crystal	symmetry	case	method	remark	magnetic moment [μB/atom]
Ruddlesden–Popper Sr3V2O7	-	at a pressure of 4.5 GPa	DFT (LDA)	-	0.00
Ti5Mn3	P4/mmm	at the lattice parameters of Zr5Mn3	DFT (r2SCAN)	doubtful	0.06